[GGA-PBEsol] α-Co (space group No. 194) (remark: without LO-TO splitting): highest phonon wavenumber at q = 0 (without LO–TO splitting) = 267 cm^-1
[r2SCAN+rVV10] VMo3Se8 (space group Imm2): crystal density = 6.545 g cm⁻³, average distance from each atom to its closest neighbor = 2.510 angstrom, unit-cell parameter a = 3.313 angstrom, lattice constant b = 25.84 angstrom, lattice parameter c = 5.752 angstrom, average of the 6 shortest interatomic distances from the V site = 2.482 angstrom
[r²SCAN] rhombohedral Al2 Ba1 Hf1 O6 (space group No. 155) (remark: doubtful: it includes the strain energy of another functional's geometry): formation enthalpy = -3.17 eV atom⁻¹
[GGA-PBEsol] CrReS6 (space group P4/m), at 10 GPa: N(E) within ~0.2 eV of EF = 0.415 states/eV per atom
[SevenNet-l3i5 (machine-learned potential)] orthorhombic B3 C5 K1 (space group No. 38): formation enthalpy = 0.07 eV atom⁻¹
[rigid-ion Morse (force field)] tetragonal BaTiO3, +1.2% uniaxial strain along [001] (remark: doubtful): lowest zone-center optical phonon frequency (negative if imaginary) = 190.3 cm^-1
[GGA-PBEsol] hexagonal In9 K1 Ni2 (space group No. 191), +2% biaxial strain in the (11-20) plane: N(E) within ~0.4 eV of EF = 0.347 states/eV per atom, E_strained − E_unstrained = 4.904 meV atom⁻¹, mean biaxial stress (tension positive) = 1.658 GPa
[GGA-PBEsol] InGa2AlS6 (space group R3): average electron effective mass = 0.11 m0